First-principles data

orthorhombic SnK$_2$Te$_3$ [Cmce] by r2SCAN+rVV10 → electron band mass 0.60 m₀
Li6Ir2O7 [P-1] by DFT (r2SCAN) → electron band mass 4.20 m₀
monoclinic Nb$_2$FeCa$_2$O$_8$ [C2/c] by r2SCAN+U → electron band mass 5.90 m₀
anorpiment (As$_2$S$_3$) by r2SCAN+rVV10 → electron band mass 0.94 m₀